Simulation summary

## AsI2La2 in P-3m1
r²SCAN+rVV10 results
D_calc: 5.54 g/cc
decomposition energy (negative if stable): -35 meV atom⁻¹
cohesive energy (E_coh): 4.70 eV/atom
DOS(EF): 0.36 per eV per atom

## ScCrO3 in Pnma
harmonic phonons (r²SCAN+U, with PBEsol+U's Born charges) results
lowest ω_opt(Γ) (r2SCAN+U, < 0 if imaginary): 98 cm⁻¹
r2SCAN+U maximum zone-center phonon frequency without the nonanalytic correction: 714 cm⁻¹
r2SCAN+U frequency of the lowest cell-doubling zone-boundary phonon (imaginary modes listed as negative): 90 cm⁻¹
lowest phonon frequency ω_min in r2SCAN+U (negative if imaginary, otherwise set to 0): 0 cm⁻¹
phonon ω_max (r2SCAN+U): 756 cm⁻¹
mean phonon wavenumber at the r²SCAN+U level: 395 cm⁻¹

## B2HfO6Pb in R-3, temperature: 300
Boltzmann equation in r²SCAN results
avg. lattice thermal conductivity (LTC) at 300 K with the r2SCAN meta-GGA: 2.47 W m-1 K-1

## Cl2O3TeZn2 in Pccn
r2SCAN results
high-frequency relative permittivity: 3.39

## CsLuO2 in C2/c
r2SCAN results
ΔHf: -2.6 eV/atom

## lead chlorobromide in Pnma
r²SCAN with spin-orbit coupling results
r2SCAN spin splitting at the valence band maximum: 0.000 meV
r2SCAN-calculated Rashba SOC parameter α of the VB edge: 0.00 eV Å
r2SCAN spin splitting at the conduction band minimum: 0.000 meV
Rashba parameter at the conduction band minimum (r2SCAN): 0.00 eV Å
valley splitting at the valence band maximum (r2SCAN): 0.000 meV

## cuprous bromide-IV in P4/nmm
optB86b-vdW results
ΔHf: -0.2 eV/atom
experiment: CuBr (F-43m): formation enthalpy -0.5421 eV/atom (298 K)

## CaTa2O6 in Immm
r2SCAN results
D_calc: 7.03 g/cc
decomposition energy (negative if stable): 63 meV atom⁻¹
cohesive energy (E_coh): 7.12 eV/atom